Crystal; System; Theory; Remark; ⁷¹Ga NMR quadrupolar coupling parameter C_Q [MHz]
amorphous In-Ga-Zn oxide (In:Ga:Zn = 2:2:1); "Ga atom (bonded to 4 O; 3.85 Å from the defect) at interstitial H (charge -1; as H on metal; nearest metals In at 1.7 Å, Ga at 2.5 Å, Ga at 2.6 Å, Ga at 3.3 Å and Ga at 3.3 Å)"; LAK on r²SCAN geometries; "such values missed their lab check; a learned potential made the glass; the structure isn't a minimum in HSE06; usually not the lowest form at this charge"; 17.1